Relaxed structures from a DFT study of one Si atom on free-standing graphene with a six-atom hole (one ring) whose 6 rim atoms each carry one F

They can include metastable forms, forms that only their symmetry keeps from distorting, and reference structures, such as a clean host or a free molecule. Many lattices were held, and may come from another functional. Learned potentials proposed many of the starting structures, and made any amorphous part.

A sheet (66 C, 6 F and 1 Si atoms), relaxed in r2SCAN+rVV10:
73
Lattice="14.7365 0 0 -7.3683 12.7622 0 0 0 14" pbc="T T F"
F 1.615 0.938 5.546
F 7.393 11.05 5.541
F 13.27 0.882 5.554
C 12.203 1.478 6.113
C 7.379 9.829 6.102
C -1.222 7.803 6.233
C 1.226 9.217 6.234
C 3.68 9.214 6.25
C 2.454 9.926 6.238
C 11.05 0.721 6.321
C 12.271 2.849 6.348
C -1.223 4.981 6.326
C -2.457 5.679 6.3
C 0.004 5.681 6.345
C -2.453 7.093 6.258
C 0.005 7.098 6.261
C 2.46 7.087 6.313
C -3.679 7.795 6.297
C 1.23 7.801 6.256
C 3.687 7.793 6.305
C -3.667 9.213 6.319
C -1.219 9.218 6.259
C 6.149 9.208 6.315
C 8.602 9.203 6.338
C -2.447 9.926 6.34
C 0.002 9.927 6.256
C 4.905 9.923 6.344
C 2.452 11.342 6.253
C -0.001 11.35 6.314
C 3.678 12.05 6.347
C 1.225 12.06 6.308
C 8.596 0.712 6.423
C 9.824 1.428 6.427
C 9.823 2.842 6.445
C -1.228 3.571 6.448
C 11.046 3.553 6.428
C 11.055 4.973 6.402
C 2.46 5.675 6.436
C 9.829 5.676 6.433
C 4.914 7.089 6.419
C 7.373 7.086 6.44
C 9.833 7.089 6.398
C 6.148 7.794 6.422
C 8.599 7.791 6.421
C -4.891 9.915 6.436
C -1.224 12.057 6.435
C 6.147 0.713 6.529
C 7.374 1.422 6.492
C 7.374 2.842 6.513
C 6.146 3.549 6.541
C 8.595 3.551 6.48
C 1.225 4.975 6.479
C 3.691 4.967 6.527
C 6.148 4.966 6.512
C 8.599 4.966 6.475
C 4.918 5.675 6.489
C 7.373 5.669 6.478
C -2.449 11.336 6.473
C 2.385 1.377 6.635
C 4.923 1.424 6.642
C 4.924 2.845 6.6
C 3.696 3.554 6.644
C 4.827 11.294 6.577
C 1.218 3.575 6.731
C -3.665 12.032 6.719
C 3.701 0.714 6.799
C 2.469 2.849 6.814
C -0.034 2.965 6.811
C -4.821 11.252 6.797
F 5.873 11.896 7.173
F -5.942 11.787 7.339
F -0.129 1.728 7.36
Si 2.34 1.366 8.459

A sheet (66 C, 6 F and 1 Si atoms), relaxed in r2SCAN+rVV10:
73
Lattice="14.7365 0 0 -7.3683 12.7622 0 0 0 14" pbc="T T F"
F 7.368 10.794 5.615
F 1.489 0.838 5.719
F 13.247 0.836 5.724
C 2.546 1.467 6.27
C 12.189 1.466 6.273
C -1.227 4.969 6.401
C 1.226 4.97 6.398
C -0.001 5.676 6.378
C -2.457 7.086 6.446
C -0.001 7.093 6.363
C 2.456 7.086 6.444
C -1.228 7.798 6.382
C 1.226 7.798 6.38
C -1.224 9.212 6.384
C 1.223 9.212 6.383
C -0.001 9.923 6.361
C -0.001 11.346 6.398
C -1.224 12.057 6.445
C 1.221 12.057 6.445
C 3.699 0.721 6.497
C 11.036 0.721 6.498
C 2.467 2.84 6.483
C 12.269 2.839 6.484
C -1.227 3.556 6.508
C 1.226 3.556 6.507
C -2.462 5.673 6.453
C 2.46 5.673 6.451
C -2.452 9.921 6.465
C 2.449 9.921 6.464
C -2.443 11.336 6.453
C 2.441 11.336 6.453
C 6.146 0.709 6.563
C 8.589 0.709 6.563
C 4.922 1.426 6.591
C 7.367 1.419 6.605
C 9.812 1.426 6.592
C 4.917 2.841 6.618
C 9.818 2.841 6.619
C 3.692 3.547 6.593
C 11.043 3.547 6.595
C 3.684 4.967 6.582
C 11.051 4.966 6.584
C -3.682 7.792 6.567
C 3.68 7.791 6.565
C -3.668 9.208 6.594
C 3.666 9.207 6.592
C -3.668 12.05 6.576
C 3.666 12.05 6.577
C 7.367 2.839 6.659
C 0 2.942 6.742
C 6.145 3.551 6.663
C 8.589 3.552 6.663
C 6.141 4.963 6.698
C 8.594 4.963 6.699
C 4.909 5.671 6.659
C 7.367 5.677 6.732
C 9.825 5.671 6.661
C 4.906 7.087 6.68
C 9.829 7.087 6.681
C 7.367 7.086 6.783
C 6.134 7.798 6.798
C 8.6 7.799 6.798
C -4.891 9.904 6.829
C 4.888 9.902 6.827
C 6.119 9.197 6.904
C 8.615 9.197 6.904
C 7.367 9.981 6.87
C -4.765 11.286 6.891
C 4.762 11.284 6.889
F 0.001 1.735 7.358
F -5.846 12.008 7.498
F 5.847 12.005 7.505
Si 7.356 11.056 8.385

A sheet (66 C, 6 F and 1 Si atoms), relaxed in r2SCAN+rVV10:
73
Lattice="14.7365 0 0 -7.3683 12.7622 0 0 0 14" pbc="T T F"
F 7.372 11.089 5.67
F 1.373 0.849 5.802
F 13.363 0.852 5.779
C 2.515 1.448 6.185
C 12.225 1.452 6.165
C 11.036 4.961 6.224
C -2.477 5.672 6.185
C 2.481 5.679 6.209
C -2.464 7.087 6.193
C 2.464 7.085 6.196
C -3.682 7.787 6.208
C -1.221 7.793 6.229
C 1.221 7.793 6.229
C 3.688 7.789 6.21
C -3.673 9.209 6.22
C -1.219 9.206 6.18
C 1.224 9.208 6.178
C 3.679 9.209 6.221
C 7.372 9.833 6.154
C -2.449 9.915 6.194
C 0.004 9.917 6.167
C 2.455 9.917 6.19
C -2.449 11.329 6.218
C 0.005 11.341 6.167
C 2.458 11.33 6.206
C -1.222 12.048 6.202
C 1.229 12.048 6.196
C 3.684 0.701 6.329
C 6.145 0.698 6.285
C 8.599 0.702 6.279
C 11.064 0.709 6.317
C 4.914 1.411 6.33
C 7.371 1.408 6.291
C 9.826 1.419 6.319
C 2.476 2.826 6.328
C 4.918 2.827 6.308
C 7.369 2.829 6.3
C 9.82 2.83 6.279
C 12.274 2.847 6.275
C 3.7 3.539 6.31
C 6.146 3.538 6.3
C 8.59 3.539 6.283
C 11.037 3.55 6.255
C -1.273 4.955 6.301
C 1.247 4.967 6.314
C 3.695 4.96 6.265
C 6.144 4.951 6.307
C 8.589 4.953 6.291
C 4.918 5.666 6.292
C 7.367 5.659 6.311
C 9.813 5.67 6.269
C 0.001 7.095 6.324
C 4.912 7.079 6.294
C 7.367 7.076 6.337
C 9.822 7.078 6.286
C 6.141 9.198 6.329
C 8.595 9.199 6.334
C -1.272 3.58 6.449
C 6.143 7.784 6.35
C 8.592 7.782 6.352
C -4.894 9.909 6.376
C 4.898 9.909 6.376
C -3.671 12.031 6.382
C 3.681 12.034 6.368
C 1.255 3.552 6.503
C -0.006 5.66 6.477
C -4.805 11.267 6.662
C 4.81 11.273 6.655
C -0.029 3.123 7.1
F -5.815 11.838 7.342
F 5.822 11.844 7.331
F -0.036 1.875 7.681
Si 0.755 4.491 8.33

A sheet (66 C, 6 F and 1 Si atoms), relaxed in r2SCAN+rVV10:
73
Lattice="14.7365 0 0 -7.3683 12.7622 0 0 0 14" pbc="T T F"
C 3.69 0.716 5.439
C 11.04 0.716 5.431
F 1.348 0.778 5.4
F 13.383 0.779 5.392
C 2.515 1.452 5.43
C 12.215 1.452 5.422
C 2.465 2.838 5.438
C 12.264 2.838 5.432
C -0.004 2.944 5.404
C 1.223 3.55 5.424
C -1.23 3.551 5.421
C -1.233 4.973 5.433
C 1.226 4.973 5.436
C -2.465 5.675 5.445
C -0.004 5.673 5.436
C 2.457 5.675 5.448
C -2.461 7.087 5.445
C -0.003 7.094 5.441
C 2.453 7.087 5.448
C -3.686 7.79 5.445
C -1.228 7.799 5.442
C 1.222 7.799 5.443
C 3.678 7.79 5.447
C -3.678 9.207 5.435
C -1.226 9.212 5.442
C 1.22 9.212 5.442
C 3.671 9.207 5.435
C 6.14 9.201 5.432
C 8.59 9.201 5.432
C -4.909 9.921 5.423
C -2.457 9.922 5.438
C -0.003 9.92 5.444
C 2.45 9.922 5.437
C 4.902 9.922 5.421
C 7.365 9.851 5.423
F 7.366 11.2 5.395
C -4.821 11.286 5.406
C -2.449 11.337 5.438
C -0.003 11.343 5.448
C 2.442 11.338 5.435
C 4.814 11.287 5.402
C -3.683 12.046 5.426
C 3.676 12.046 5.421
C -1.225 12.052 5.45
C 1.218 12.053 5.447
C 6.142 0.707 5.459
C 8.588 0.707 5.456
C 4.915 1.423 5.458
C 7.365 1.416 5.465
C 9.814 1.423 5.452
C 4.914 2.837 5.466
C 7.365 2.838 5.473
C 9.816 2.837 5.46
C 3.691 3.545 5.457
C 6.143 3.546 5.474
C 8.587 3.546 5.471
C 11.039 3.545 5.451
C 3.684 4.965 5.458
C 6.14 4.958 5.473
C 8.589 4.958 5.47
C 11.046 4.965 5.454
C 4.909 5.67 5.465
C 7.365 5.663 5.471
C 9.821 5.67 5.462
C 4.907 7.083 5.456
C 7.365 7.082 5.46
C 9.823 7.083 5.454
C 6.14 7.787 5.452
C 8.589 7.787 5.451
F 0.027 1.53 8.056
F -6.04 12.068 8.059
F 6.121 12.054 8.051
Si 0.035 0.042 8.608

A sheet (66 C, 6 F and 1 Si atoms), relaxed in r2SCAN+rVV10:
73
Lattice="14.7365 0 0 -7.3683 12.7622 0 0 0 14" pbc="T T F"
F 14.061 0.429 5.617
F 1.534 0.858 6.19
F 7.443 11.057 6.198
C 7.369 9.803 6.713
C 2.548 1.477 6.804
C 1.193 7.796 6.827
C -1.253 9.203 6.845
C 1.187 9.209 6.815
C 3.655 9.241 6.807
C 6.112 9.224 6.809
C -0.036 9.917 6.837
C 2.412 9.926 6.815
C 4.874 9.982 6.757
C 4.812 11.388 6.773
C 1.205 4.98 6.939
C -0.031 5.665 6.929
C 2.438 5.688 6.943
C -2.485 7.072 6.922
C -0.031 7.085 6.86
C 2.434 7.101 6.874
C -3.708 7.78 6.946
C -1.256 7.787 6.859
C 3.658 7.816 6.883
C -3.697 9.202 6.907
C -2.477 9.915 6.876
C -2.475 11.332 6.904
C -0.047 11.342 6.898
C 2.378 11.337 6.881
C 3.585 12.04 6.902
C -1.26 12.056 6.947
C 1.162 12.055 6.95
Si 13.38 0 6.995
C 3.684 0.719 7.04
C 2.454 2.85 7.021
C 1.213 3.571 7.049
C -1.257 4.951 7.015
C -2.488 5.657 7.01
C 4.88 7.106 6.998
C 6.112 7.812 6.993
C 8.582 9.192 6.983
C -4.913 9.912 7.025
C -3.685 12.043 7.027
C 6.109 0.707 7.094
C 8.531 0.708 7.058
C 10.954 0.723 7.082
C 4.894 1.431 7.148
C 7.322 1.421 7.125
C 9.747 1.427 7.115
C 3.671 3.561 7.13
C 11.027 4.947 7.121
C 3.661 4.983 7.076
C 4.883 5.691 7.093
C 9.802 5.661 7.135
C 7.337 7.098 7.083
C 9.806 7.074 7.074
C 8.573 7.782 7.081
C 12.18 1.375 7.212
C 4.891 2.849 7.163
C 7.333 2.846 7.183
C 9.781 2.837 7.185
C 12.242 2.781 7.24
C -1.258 3.54 7.2
C 11.023 3.522 7.192
C 6.115 3.56 7.18
C 8.556 3.554 7.193
C 6.113 4.976 7.158
C 8.562 4.967 7.182
C 7.337 5.678 7.152
C -0.002 2.962 7.313
C -4.82 11.282 7.261
F 0.063 1.713 7.837
F -5.835 11.891 7.883
F 6.675 12.335 8.383

A sheet (66 C, 6 F and 1 Si atoms, net moment 2 μB), relaxed in r2SCAN+rVV10:
73
Lattice="14.7365 0 0 -7.3683 12.7622 0 0 0 14" pbc="T T F"
C 3.693 0.717 5.439
C 11.042 0.716 5.435
F 1.351 0.778 5.399
F 13.384 0.78 5.393
C 2.518 1.453 5.428
C 12.217 1.452 5.423
C 2.468 2.838 5.437
C 12.266 2.838 5.434
C -0.001 2.945 5.407
C -1.228 3.551 5.426
C 1.225 3.551 5.427
C -1.231 4.973 5.443
C 1.229 4.973 5.444
C -0.001 5.674 5.448
C -3.676 9.208 5.445
C 3.673 9.207 5.445
C 6.142 9.202 5.438
C 8.592 9.202 5.437
C -4.907 9.922 5.429
C -2.455 9.923 5.449
C 2.452 9.923 5.449
C 4.904 9.922 5.429
C 7.366 9.851 5.428
F 7.365 11.199 5.4
C -4.818 11.287 5.411
C -2.446 11.338 5.446
C 2.444 11.338 5.445
C 4.815 11.287 5.41
C -3.68 12.047 5.43
C 3.677 12.046 5.428
C 6.145 0.708 5.46
C 8.59 0.708 5.459
C 4.918 1.424 5.456
C 7.367 1.416 5.465
C 9.816 1.424 5.453
C 4.916 2.837 5.462
C 7.367 2.838 5.469
C 9.818 2.837 5.46
C 3.693 3.546 5.455
C 6.145 3.547 5.469
C 8.589 3.547 5.468
C 11.041 3.545 5.453
C 3.686 4.965 5.459
C 6.143 4.959 5.469
C 8.592 4.959 5.468
C 11.048 4.966 5.458
C -2.462 5.676 5.454
C 2.459 5.676 5.455
C 4.911 5.67 5.465
C 7.367 5.663 5.468
C 9.823 5.67 5.463
C -2.458 7.088 5.457
C -0.001 7.094 5.456
C 2.456 7.088 5.458
C 4.909 7.083 5.459
C 7.367 7.082 5.461
C 9.825 7.083 5.458
C -3.683 7.791 5.455
C -1.226 7.799 5.457
C 1.224 7.799 5.457
C 3.681 7.791 5.455
C 6.142 7.787 5.455
C 8.592 7.788 5.454
C -1.224 9.212 5.457
C 1.222 9.212 5.457
C -0.001 9.921 5.458
C -0.001 11.343 5.458
C -1.222 12.053 5.456
C 1.22 12.053 5.455
F -6.155 11.944 8.046
F 6.016 12.181 8.049
F 0.136 1.52 8.066
Si -0.001 0.035 8.607

A sheet (66 C, 6 F and 1 Si atoms), relaxed in r2SCAN+rVV10:
73
Lattice="14.7365 0 0 -7.3683 12.7622 0 0 0 14" pbc="T T F"
Si -0.001 1.154 5.768
F 1.933 0.771 6.033
F 12.801 0.771 6.033
C -0.001 2.942 6.461
F 7.367 11.001 6.625
C -1.232 3.581 6.781
C 1.229 3.58 6.782
C 2.711 1.501 6.929
C 12.023 1.5 6.928
C 2.505 2.871 7.002
C 12.229 2.871 6.999
C -1.235 4.976 7.074
C 1.233 4.976 7.075
C -0.001 5.682 7.116
C -2.457 5.683 7.305
C 2.454 5.682 7.306
C -0.001 7.099 7.265
C -1.224 7.809 7.334
C 1.221 7.808 7.334
C 7.367 9.824 7.275
F -0.001 0.719 7.368
C 3.744 0.742 7.447
C 10.991 0.742 7.445
C 3.688 3.567 7.42
C 11.046 3.567 7.418
C -2.455 7.097 7.366
C 2.452 7.097 7.367
C -3.669 9.228 7.448
C -1.22 9.222 7.413
C 1.217 9.222 7.413
C 3.666 9.227 7.447
C -0.001 9.935 7.442
C 3.68 4.984 7.461
C 11.054 4.984 7.46
C -3.678 7.805 7.465
C 3.675 7.805 7.465
C 6.135 9.22 7.524
C 8.598 9.22 7.524
C -4.892 9.938 7.529
C -2.444 9.935 7.452
C 2.441 9.935 7.451
C 4.889 9.937 7.527
C -2.434 11.351 7.492
C -0.001 11.358 7.54
C 2.431 11.351 7.49
C -3.648 12.065 7.519
C 3.645 12.065 7.517
C 4.909 2.866 7.648
C 9.825 2.865 7.647
C 4.901 5.69 7.63
C 9.833 5.69 7.63
C 4.9 7.104 7.61
C 9.834 7.104 7.609
C -1.216 12.072 7.587
C 1.213 12.072 7.586
C 6.152 0.723 7.743
C 8.582 0.723 7.741
C 4.936 1.452 7.683
C 9.798 1.452 7.681
C 6.137 4.985 7.736
C 8.597 4.985 7.736
C 7.367 5.689 7.749
C 7.367 7.107 7.701
C 6.136 7.809 7.663
C 8.598 7.81 7.663
C -4.806 11.317 7.713
C 4.803 11.316 7.712
C 7.367 1.436 7.809
C 7.367 2.862 7.826
C 6.139 3.573 7.769
C 8.595 3.573 7.768
F -5.86 11.953 8.232
F 5.856 11.952 8.232
